First-principles data

formula  system  theory  remark  net Bader charge of the reacting F atom at the TS [e]  net Bader charge of the reacting Ru atom at the TS [e]  net Bader charge of the reacting C atom at the TS [e]
amorphous HfO2 with 6.7 F per nm²  reaction Ru(tmm)(CO)3 → Ru(tmm)(CO)2* + CO (Ru(tmm)(CO)3 = tricarbonyl(trimethylenemethane)ruthenium) at a full inhibitor layer of butanethiol (bound by BuSH + F* → C4H9S* + HF; 4.2 per nm²), less one molecule per cell,, 1.19 nm² cell  r2SCAN+rVV10  one patch of a glass that a learned potential made; the slab has a lower form  -0.74  0.89  1.14